Computed values

Compound & Space group & Case & Theory & Remark & Result \\
\hline
PtAgBi$_6$ & R$\bar{3}$, #148 & substitutional gold impurity at the silver site (AuAg), 1 in 4 & DFT-r2SCAN & - & a 6.963 Å; cell length c 16.61 Å; average of the 6 shortest interatomic distances from the doping site 2.908 Å; relative change in volume per atom -0.239 % \\
silver(II) fluoride & I4/mcm, #140 & (100) surface plane, 8.3 Å film & DFT-HSE06 & doubtful: it includes the strain energy of another functional's geometry & surface formation energy 0.2 J m-2 \\
V2Cr2Al5 & Immm & - & PBEsol+SOC & - & net spin moment 0.2 μB per atom \\
NiBiO$_4$ & I4$_1$md, #109 & - & vdW-DF-C09 & doubtful: it includes the strain energy of another functional's geometry & formation energy -0.8 eV/atom \\
HfTiZnN & Cmcm & - & PET-OMAD-S (machine-learned potential) & - & Hill shear modulus 93.58 GPa; Hill-averaged Young's modulus 231.8 GPa; Poisson's ratio (Voigt–Reuss–Hill average) 0.238; longitudinal wave velocity of the polycrystalline aggregate 5.358 km/s; isotropic aggregate V$_S$ 3.140 km/s; Debye temperature from elastic constants 436.7 K \\
TiSn3S8 & P2/m & sheet, 1 layer & rev-vdW-DF2 & - & electron affinity 6.2 eV \\
Fe$_4$NiGa$_2$ & C2/m, #12 & - & DFT-r2SCAN & - & density of states within about 0.4 eV of the Fermi energy 0.551 states/eV per atom; spin polarisation in the vicinity of the Fermi level -31.97 %; maximum local spin moment 2.626 Bohr magnetons \\
LaPdAuAg & R3m & - & PET-OMat-S (machine-learned potential) & without LO-TO splitting & highest-frequency Γ mode without LO–TO splitting 156 cm⁻¹ \\
CoRu$_5$Ni$_6$Cu$_3$ & P31m, #157 & - & DFT-r2SCAN & - & net spin moment 0.3 μB per atom \\
Pt$_3$Ag$_2$ & I4/mmm, #139 & - & SevenNet-l3i5 (machine-learned potential) & - & V/N 16 Å^3/atom \\
Hf$_2$O & Pnnm, #58 & (001) surface plane, 7.9 Å film & DFT-r2SCAN & - & E$_{vac}$ − E$_F$ 3.4 eV \\
scheelite-type lutetium phosphate & - & (001) surface plane, 11.0 Å film & HLE16 & - & ionization potential (IP) 9.0 eV \\
Mg$_2$HfGeO$_6$ & R3, #146 & - & AM05 & doubtful & orientationally averaged effective hole mass (harmonic average) 1.652 m_e \\
WPt9In2 & P4/mmm & Pd substituting for Pt (site 3 of 4), 1 in 18 & AM05 & - & density of states within about 0.4 eV of the Fermi energy 0.513 states/eV per atom \\
LaScZrPt2 & F222 & - & MS-B86bl & - & density of states within about 0.4 eV of the Fermi energy 0.817 states/eV per atom \\
WIr & Cmmm & - & DFT-r2SCAN & - & a 6.640 Å; unit-cell parameter b 6.527 Å; cell length c 2.779 Å; ρ$_{calc}$ 20.74 g cm⁻³; average nearest-neighbor distance 2.662 Å; mean W–neighbor distance (11 nearest neighbors) 2.745 Å \\